the reaction Si2H6* → SiH3SiH2* + H* on Ni/Si-terminated NiSi(111) precovered with 8.6 CO per nm², 1.16 nm² cell by harmonic transition-state theory on RPBE//rev-vdW-DF2 (remark: the surface itself rearranges; the layer rearranges into a higher form than its reference, and a lower one may exist) → log10 of the reverse reaction rate per site in s⁻¹ at unit coverages and 300 °C 2.9, decadic logarithm of the reactive sticking coefficient at 300 °C in the absence of blocking by the layer -20.0
2H-MoS2:Re (P63/mmc, [Re] = 5.8×10²⁰ cm⁻³, 3.12% of Mo sites), bulk layered compound, periodic impurities in the neutral charge state, lattice vectors from r2SCAN+rVV10 before doping, SOC off by r2SCAN on r2SCAN+rVV10 geometries (remark: not checked against measurements) → energy of the conduction valley at K relative to the band edge in the undoped host 0.064 eV, change on doping in the energy of the conduction valley at K relative to the band edge -0.018 eV
near-interface oxygen vacancy in the a-HfO2/a-In3GaZn2O8 stack with 2 La substituted for 2 Hf next to the vacancy, 0.1 Å deep in a-HfO2, measured from interface 1 by HSE06 hybrid DFT (remark: one site in one model; a metastable level; involves a charge at which the stack's own anions bond to each other; this method missed its lab check) → (+2/+1) charge transition level above the VBM of amorphous In3GaZn2O8 1.33 eV
rock salt AlN with Ga on 8.33% of the cation sites and Gd on 8.33% of the cation sites, stress-free, one quasi-random Al40Ga4Gd4N48 cell by HSE06 on r2SCAN+rVV10 geometries (remark: not checked against measurements; 4f levels left out) → VBM relative to wurtzite, aligned at the anions 0.51 eV, conduction band minimum relative to that of the wurtzite phase, anion-aligned -0.06 eV
attack of two HF on the Si–N bond of Si(OSiH3)2(NH2)–NHSiH3 (SiON cluster model) in water, 3 more waters included explicitly, 1 mol dm⁻³ etchant with its components already associated, proceeds associatively by ωB97M-V/SMD//B3LYP-D4 (remark: this method missed its lab check; the change with temperature is unreliable; probably overstates the barrier, as another protonated group would leave first; rough, as its top isn't a saddle; ωB97M-V's Si-N barriers are far below those from measured etch rates) → ΔG‡(80 °C, largest rise from reactants or any earlier minimum) 24.1 kJ/mol, log10 k (Eyring, per bond, k in s⁻¹, 80 °C, 1 M preassociated etchant) 9.3
Rh(PF3)2* → Rh(PF3)* + PF3* on Rh(100) by r2SCAN+rVV10//rev-vdW-DF2 (remark: this method puts whole depositions too far uphill; a ligand is bound by another atom than usual) → ΔE_r (each adsorbed species calculated separately) -0.04 eV
Ta(NtBu)(NEt2)3 adsorbed on bare Al(111), non-dissociative adsorption, θ = 0.69 nm⁻² by r2SCAN+rVV10 (remark: partly dissociated, with a bond stretched by over 18%) → adsorbate-induced work-function shift, Δφ -1.15 eV
tetragonal SrTiO3 (space group I4/mcm), vacancy of Ti, net spin 1 μB at charge -1 and 0 μB at charge -2, in a metastable form at charge -1 by r2SCAN meta-GGA (remark: one charge is never the lowest (negative U); one charge would lose its carrier to a band; depends on the cell's size; may include a distortion of the host itself) → mass-weighted displacement ΔQ between charge states -1 and -2 2.72 amu^½ Å, maximum atomic displacement between charge states -1 and -2 0.21 Å
alpha-quartz SiO2 (space group P3221), C on Si's site next to Zr on Si's site, charge +1, spin 1/2, about C1 symmetry, nucleus: Si with 4 O at 1.61 to 1.62 Å, 3.91 Å from the atom with the most spin by PBEsol on HSE06 geometries → net spin within the atom's Voronoi cell 0.000 electrons
gas-phase dissociative ionization e⁻ + Sc(NH2)(OEt)2 → Sc(OEt)2 + NH2⁺ + 2 e⁻ by CCSD(T)//ωB97X-D3(BJ) (remark: not checked against measurements) → thermochemical reaction threshold ΔE(0 K) 15.42 eV
fragmentation of surface-bound SiH3CH3 into CH3 and SiH3 adsorbates on Si-terminated NbSi2(10-12) after preadsorption of 9.1 × 10¹⁴ Cl atoms/cm², surface cell area 1.53 nm² by RPBE//rev-vdW-DF2 (remark: the layer has a lower arrangement that the search missed; the surface itself rearranges; the layer rearranges into a lower form than its reference; the search may have missed a lower arrangement of the layer; may include a further rebuilding of the surface; only an estimate, as no saddle converged) → E_TS relative to the gas-phase reactant 2.27 eV
single Zr adatom at a close-packed step on the Ir(100) surface by DFT (PBEsol) → energy change for attachment to the step from the lower terrace, relative to the terrace site -0.457 eV
interstitial hydrogen in amorphous indium tungsten zinc oxide (In:W:Zn = 3:1:2) by HISS (remark: a learned potential made the glass; leaves out levels buried in the valence band) → σ(occupied KS H level) over sites, q = -1 0.31 eV
HfO2 (space group Pca21), Mg on Hf's site next to Si on Hf's site, charge -1, spin 1/2, about C1 symmetry, nucleus: Si with 6 O at 1.75 to 1.89 Å, part of the defect, 1.75 Å from the atom with the most spin by DD-PBE0 on HSE06 geometries (remark: this charge is never the stable one; the electron may be partly the host's own) → net spin within the atom's Voronoi cell -0.013 electrons
the gas-phase abstraction HfCl4 + GeH3 → HfCl3 + GeH3Cl by r2SCAN-D4//ωB97X-D3(BJ) (remark: the same calculation in ωB97M-V missed its lab check on activation energies; the saddle lies below the separated products; a lower saddle may exist; strong spin-orbit coupling is left out) → Δ‡H at 298 K (doublet PES, referenced to separated reactants) 72.9 kJ/mol
4H-SiC (space group P63mc, no. 186), phosphorus on the carbon site paired with interstitial carbon (P_C–C_i), quasi-cubic (k) C site, total magnetic moment 0 μB for q = +3 and 1 μB for q = +2, metastable configuration for q = +3 by HISS (remark: it has rearranged away from the named sites; the pair isn't bound at some charges; such values missed their lab check) → E_em for electron capture at q = +3 (vertical, if radiative) 2.21 eV, vertical photoionisation energy for hole release from charge state +3 1.47 eV